Formula, Space group, System, Functional, Atomic volume [Å³/atom]
SbGaO3, Pcca, -, MACE-MPA-0+D3(BJ) (machine-learned potential), 13.6
InTa4GeN2, P-6m2, -, PET-OMat-S (machine-learned potential), 15.0
AgYGe, P63mc, -, MS-PBEl, 21.0
WVNbTi, F-43m, -1.5% biaxial strain parallel to (001), r²SCAN, 15.7
W3Mo, Pm-3n, -, LDA, 15.6
Pb2Cs2O3, R-3m, -, GAM, 30.2
Cu2RhHf3, P4/mmm, -, r²SCAN+SOC, 16.8
AlInBAs3, Pmn21, -, PET-OMAD-S (machine-learned potential), 20.9
Pb4CGe3, P-4m2, -3% biaxial strain parallel to (001), MACE-MPA-0 (machine-learned potential), 27.6
Cu2NiSc3, Cmmm, -, HSE06, 16.8
In2Pd, I4/mcm, -, PBEsol, 20.0
CaRh2GaSi, I4mm, at 10 GPa, HSE06, 16.1
AlCd2LiS4, I-42m, -, AM05, 22.4
SnW2S3Se3, Cm, -0.8% biaxial strain parallel to (001), rVV10, 21.8
NiIrSrB2, I-4m2, -, r²SCAN, 14.9
TiRu2AgAl2, Cmmm, -, PBEsol, 14.2
ZnPt3CaSr, R3m, under 20 GPa, AM05, 16.5
MoVP2, Pmc21, -, r²SCAN, 13.9
In2Ga2P3Bi, R3m, -, PET-OMAD-S (machine-learned potential), 25.4
InGaNAs, Pmn21, -, HSE06, 18.7
Cd2Zr3O8, C2/m, -1.6% uniaxial strain along [001], r²SCAN, 14.1
CdHgTe2, Pmn21, at 1 GPa, HSE06, 34.5
Cu5Ge, R32, +1.6% biaxial strain in the (0001) plane, SevenNet-0 (machine-learned potential), 12.6
ordered BaSrTiTe1.5Se2.5, P1, -, HSE06, 33.9
ordered W0.25Mo0.75Ru, P-6m2, -, OFR2, 14.5
GaAuYMg, F-43m, uniaxial strain ε = +1% along [110], r²SCAN, 20.4
Ga2IrSc, Cmcm, under 6 GPa, PBEsol, 15.7
AlB2N3, I-4m2, under 12 GPa, PBEsol, 7.0
Sr2CaLaIr, P4/mmm, -, PET-MAD-S 1.6 (machine-learned potential), 39.7
ZnInHf, P4/nmm, -, PET-MAD-S 1.6 (machine-learned potential), 20.5
Lu2SiS, R-3m, -, BEEF-vdW, 22.0
BiIn4Sb3, P-43m, uniaxial strain ε = +1.6% along [001], PBEsol, 35.6